r2SCAN+rVV10 gives a surface Ru atom (bonded to O and 9 Ru, and to In of the adsorbate; 1.2 Å below the adsorbate-free surface's top heavy atom; one of 3 alike) beside reacted InCl3 (split into In (on Ru) and 3 × Cl (on Ru)) on O-precovered Ru(0001) (0.25 ML, hcp sites, 2×2) (coverage = 0.99/nm2) (remark: other products may be lower) a d_Ru-O of 2.00 Å, a minimum bond distance r_min(Ru–Ru) of 2.55 Å, a longest Ru–Ru bond length of 2.86 Å and a length of the Ru-In bond to the adsorbed species of 3.15 Å.